Simulation summary

## ordered Cs0.25Rb0.25K0.5NbO3 (I4/mmm, no. 139)
r2SCAN+rVV10 results
remark: doubtful: the cell and its end members may not have kept one structure
mixing enthalpy with respect to P4/mmm RbKNb2O6 and P4/mmm CsKNb2O6: 0.976 meV per atom